Simulation summary

At the PBE level, trigonal ZrSiC2 (P3m1) shows a m_h* (harmonic average over directions) of 0.632 m_e, a polycrystalline shear modulus in the Voigt-Reuss-Hill approximation of 32.09 GPa, a Hill Young's modulus E_H of 90.18 GPa, a C11 of 271.0 GPa and a C12 of 90.09 GPa.

At the LDA level, Ta2N (I41/amd) shows a volume of 12.7 Å3/atom.

At the PBE level, monoclinic MgCdZn2Te4 (Pm) ((001)-plane biaxial strain: -1.5%) shows a distance from Zn to its farthest first-shell neighbor of 2.680 angstrom and an out-of-plane strain normal to (001) of 1.227 %.

At the PBE level, orthorhombic W5Mo2 (Fmmm) ((001)-plane biaxial strain: -1.5%) shows a distance from Mo to its farthest first-shell neighbor of 2.761 angstrom and an out-of-plane strain normal to (001) of 1.214 %.

At the PBEsol level, BaSr2Ti3O9 (P-3m1) shows an electron effective mass m* of 0.55 m_e.

According to PW91+SOC, a sheet of LaYGeI2 (remark: doubtful) has an electron affinity χ of 4.52 eV.

At the PBEsol level, TaMo2N3 (P-3m1) (+0.75% biaxial strain in the (10-10) plane) shows a volume of 10.2 Å3/atom.

According to r²SCAN, monoclinic VPtS4 (P2/m) (remark: doubtful: it includes the strain energy of another functional's geometry) has an enthalpy of formation of -0.65 eV/atom.

According to r²SCAN, ZrWN2 (P-6m2) has a volume of 11.1 Å3/atom.

At the SevenNet-0 (machine-learned potential) level, Ca2NbSnO6 (P4/mmm) shows an enthalpy of formation of -2.39 eV/atom.

According to PBEsol, tetragonal YTaCu2Si4 (P4mm) ((110)-plane biaxial strain: +2.4%) has an electronic DOS in a window of about ±0.2 eV centered on the Fermi energy of 0.275 states/eV per atom, a strain energy E_s of 14.26 meV per atom and an average of the two in-plane principal stresses (tension taken as positive) of 5.949 GPa.

According to PBEsol, Hf2NbO6 (P-3m1) has a calculated density of 9.586 g/cm^3, a mean NN distance of 2.162 angstrom, an a of 3.536 angstrom, a c-axis length of 8.731 angstrom and an average nearest-neighbor distance at the 8-coordinate Nb site of 2.156 angstrom.